Computed values

We ran DFT-HSE06 on the (110) surface of Cu2SiO3 [Cmc21] (4.7 Å film) and found that its ionization energy is 6.87 eV.
We ran DFT-PBEsol on the (010) surface of Ga2AlNAs2 [Cm] (5.6 Å film) and found that its ionization energy is 5.22 eV.
When a tellurium atom occupying an iodine lattice site in a sheet of CdI2 (on 1 of 24 sublattice sites) is calculated with DFT-HSE06, the ionization energy is 6.65 eV.
We ran LAK on rhombohedral ZnAlSbTe(11-20) surface [R3m] (slab thickness = 4.3 Å) and found that its ionization energy is 5.41 eV.
We ran TM on a two-dimensional (2D) nanosheet of InSbSe3 (remark: doubtful) and found that its ionization energy is 5.36 eV.
When a two-dimensional (2D) nanosheet of Hf2SSe3 is calculated with DFT-r2SCAN, the ionization energy is 6.04 eV.
We ran DFT-PBEsol on monoclinic Cd2HgSeTe2(010) surface [Cm] (slab thickness = 4.5 Å) and found that its ionization energy is 5.34 eV.
When orthorhombic In2Ga3As2Sb3(010) surface [Imm2] (slab thickness = 8.6 Å) is calculated with DFT-HSE06, the ionization energy is 4.84 eV.